DFT results

NbSiC2 [No. 115] by DFT (PBE) -> formation energy from the elements 0.2 eV atom⁻¹
La2LuScO6 [No. 187] by SevenNet-l3i5 (machine-learned potential) -> formation energy from the elements -3.5 eV atom⁻¹
Bi2InGaO6 [P-3m1] by DFT (PBEsol) -> formation energy from the elements -1.1 eV atom⁻¹
ordered CdS0.25Se0.25Te0.5 [No. 6] by DFT-LDA (remark: doubtful: it includes the strain energy of another functional's geometry) -> formation energy from the elements -0.3 eV atom⁻¹
Pb2ZrSnO6 [No. 99] by DFT-LDA -> formation energy from the elements -2.3 eV atom⁻¹
zinc indium selenide [No. 82] by DFT (PBE) -> formation energy from the elements -0.6 eV atom⁻¹
Ca4PSbO [No. 63], 78% unlike-species pairs, Amm2 ordering by MACE-MPA-0 (machine-learned potential) -> formation energy from the elements -1.7 eV atom⁻¹
SrPbSn2O6 [No. 123] by r2SCAN meta-GGA -> formation energy from the elements -2.0 eV atom⁻¹
Nb2S5 [No. 65] by DFT (PBEsol) (remark: doubtful: it includes the strain energy of another functional's geometry) -> formation energy from the elements -0.6 eV atom⁻¹
ordered Hf0.5Zr0.5O2 [No. 14] by DFT (PBEsol) -> formation energy from the elements -3.5 eV atom⁻¹
yttrium orthoniobate [No. 13] by DFT (PBE) -> formation energy from the elements -3.2 eV atom⁻¹
ordered Sr0.5Ba0.5F2 [No. 123] by PW91 -> formation energy from the elements -3.9 eV atom⁻¹